Computed values

With r2SCAN+U, we obtain for Be4Co3Al5O16 in Pm a density of 4.40 g/cc and a decomposition energy (negative if stable) of 27 meV per atom. Calculations on wurtzite MgTe with diffusion Monte Carlo on cohesion (with LDA's fixed nodes, against r2SCAN+rVV10) yield a diffusion Monte Carlo correction to the cohesive energy of -0.09 eV/atom. Calculations on tetragonal Ag3Sn6As in P-4 with DFT-r2SCAN yield a computed VBM–CBM gap of 0.00 eV. With DFT-r2SCAN, we obtain for monoclinic BaSnVN3 in P2_1/c a computed VBM–CBM gap of 1.30 eV. Calculations on the (130) surface of ZnMn4O5 in I4/m with r2SCAN+U yield a surface formation energy of 0.81 J/m^2. Calculations on orthorhombic Ti2Zn3Si in Pbam with DFT-r2SCAN yield an average volume per atom of 14.5 A^3/atom. Calculations on trigonal Fe5AlH4 in P-3m1 with DFT-r2SCAN yield a net magnetization of 0.00 μ_B/atom. Calculations on hexagonal Mo15S19 in P6_3/m with DFT-r2SCAN (remark: the magnetic order is undecided) yield a net magnetization of 0.03 μ_B/atom. Calculations on the (211) surface of Rh7IrAl8 in Pm-3m with DFT-r2SCAN yield a workfunction of 4.64 eV. With r2SCAN+U, we obtain for monoclinic Mn2VO4 in Cm an E_form of -2.17 eV/atom. Calculations on orthorhombic CsBiOF4 in Pmma with DFT-r2SCAN yield a density of 5.16 g/cc and a cohesive energy of 3.52 eV/atom. With r2SCAN+rVV10, we obtain for trigonal CuAuTa2Se5 in P3m1 a density of 9.06 g/cc, a decomposition energy (negative if stable) of 156 meV per atom, a cohesive energy of 4.79 eV/atom and an electronic DOS g(E_F) of 0.48 per eV per atom.